Computed values

r²SCAN predicts that a (106)-oriented N5 Ti2 W3 surface (space group Amm2) has a surface formation energy of 2.8 J/m^2. r²SCAN gives a (001)-oriented Hf3 O1 Zr1 surface (space group Cm) a surface formation energy of 1.8 J/m^2. r²SCAN predicts that a (100)-oriented Cu1 In2 Pt2 Sb1 Zr3 surface (space group Cm) (remark: may be polar) has a surface formation energy of 1.7 J/m^2. r²SCAN gives the (110) surface of Cd27Be6Ga2S35 (space group P1) a surface formation energy of 0.5 J/m^2. r²SCAN gives a (001)-oriented As2 Cs1 Na1 Si1 surface (space group Fddd) (remark: may be polar) a surface formation energy of 0.6 J/m^2. r²SCAN predicts that a (110)-oriented Be1 Cd2 Te4 Zn1 surface (space group I4̄) has a surface formation energy of 0.3 J/m^2. r²SCAN gives a (111̄)-oriented Hf3 O8 Sn1 surface (space group P2) a surface formation energy of 1.5 J/m^2. GGA-PBEsol gives a (314̄2)-oriented Ni3 Ti1 Zn4 surface (space group R3̄m) (non-spin-polarized) a surface formation energy of 1.6 J/m^2.